Computed values

tetragonal Ca2TaIr4Ge3 (No. 115), 193Ir Mössbauer spectrum; r²SCAN; mean isomer shift δ with respect to metallic iridium: 0.48 mm/s
orthorhombic Fe17InO24 (No. 44); r2SCAN+U shifted to the HSE06 gap; real part of the refractive index for E ∥ a at 589 nm: 2.18; index of refraction along b at a wavelength of 589 nm: 2.31; refractive index along the c axis at 589 nm: 2.09
rhombohedral Lu(OH)3 (No. 148); r²SCAN; effective hole mass parallel to the ab plane: 2.9 m0; c-axis hole mass mh,c: 3.0 m0
tetragonal ScTiAg (No. 129); r²SCAN; mean atomic volume: 19.3 A^3/atom